InGa4P4As in R3m was studied in PBEsol, where its average volume per atom equals 21.6 Å³/atom.